Calculated properties

crystal & case & theory & remark & Arrhenius activation energy for molecular desorption (250 °C) [eV] & log10 of the molecular desorption rate constant in s⁻¹ at 150 °C & log10 of the molecular desorption rate constant in s⁻¹ at 250 °C & log10 of the molecular desorption rate constant in s⁻¹ at 350 °C \\
\hline
amorphous SiO2 with 4.1 OH per nm² & HfCl4 adsorbed on a full inhibitor layer of 1,3-diisopropylimidazol-2-ylidene (bound by IiPr + H* → C9H17N2*; 0.7 per nm²), 1.45 nm² cell & transition-state theory on rev-vdW-DF2//r2SCAN+rVV10 & not checked against measurements; one patch of a glass that a learned potential made; the slab has a lower form; with estimated vibrations & 2.12 & -7.3 & -2.5 & 0.8 \\
amorphous Si$_{3}$N$_{4}$, surface groups: 4.3 NH$_{2}$/nm² + 4.3 NH/nm² & bis(ethylbenzene)molybdenum adsorbed on a full inhibitor layer of acetylacetone (enol) (bound by Hacac + NH2* → C5H7O2* + NH3; 3.4 per nm²), less one molecule per cell,, simulation cell cross-section 1.16 nm² & transition-state theory on optB88-vdW//r2SCAN+rVV10 & not checked against measurements; crowded by its periodic images; one patch of a glass that a learned potential made; the slab has a lower form; with estimated vibrations & 1.16 & 4.5 & 7.2 & 9.0 \\